| Formula | Case | Theory | Remark | ⁷¹Ga quadrupolar coupling constant C_Q [MHz] |
|---|---|---|---|---|
| amorphous InGaZnO4 of low density (5.53 g/cm³) | Ga atom (bonded to 4 O; 3.18 Å from the defect) at an O vacancy holding one H (charge -1; as H on metal; the missing O was bonded to 2 In, 1 Ga and 1 Zn; nearest metals Zn at 1.9 Å, Ga at 2.0 Å, In at 2.6 Å, In at 2.8 Å and Ga at 3.2 Å) | HSE06 on r²SCAN geometries | such values missed their lab check; a learned potential made the glass; metals trap two of the electrons, and in HSE06 such forms are almost never as stable as charge +1 | -27.7 |